Computed values

[DFT-r2SCAN] Sc5Rh4Si10 (space group P4/mbm): V/N = 16.2 Å³ per atom
[DFT-r2SCAN] AgMg2GaS4 (space group I-42m): V/N = 22.1 Å³ per atom